First-principles data

We ran linear response in r2SCAN on Sr3Cu4Zn4 (Immm) and found that its electron-phonon coupling constant λ (r2SCAN) is 0.45.
We ran HSE06, on the structure from r2SCAN+U+rVV10 on MgMo2O4 (Fd-3m) and found that its optical dielectric constant is 4.97.
When Zr2CSb (P63/mmc) is calculated with DFT-r2SCAN, the shear modulus G is 58 GPa and the elastic modulus is 154 GPa.
We ran DFT-r2SCAN on Hf2MnZn (P4/mmm) and found that its bulk modulus B is 143 GPa.
We ran r2SCAN's bands fitted to HSE06's (with spin-orbit coupling) on BiRhTe (P213) (temperature: 600, bands: hse06, doping: 20) and found that its band gap Eg used in the calculation (HSE06 including spin–orbit interaction, overlap counted as negative) is 0.28 eV.
When ClCs3S (Pnma) is calculated with DFT-r2SCAN, the bulk modulus B is 12 GPa.
We ran DFT-r2SCAN on Hf2N4Zr (Pnma) and found that its mean atomic volume is 11.6 A^3/atom.
When the (110) surface of W (Im-3m) is calculated with DFT-r2SCAN, the surface energy is 3.54 J m⁻². Measurements on W (Im-3m) find a mean surface energy of 2.8 J/m² (solid-vapor surface).
When As2Pa (P4/nmm) is calculated with r2SCAN+rVV10, from the optical spectrum, the Drude plasma frequency is 3.84 eV.
When Au7Pt (Fm-3m) is calculated with DFT-r2SCAN, the ΔHf is 0.00 eV/atom.
We ran r2SCAN+U on gamma-copper divanadate and found that its ΔHf is -1.78 eV/atom.
We ran DFT-r2SCAN on the (001) facet of Al5Zr4 (I4/mmm) and found that its surface energy is 1.83 J m⁻².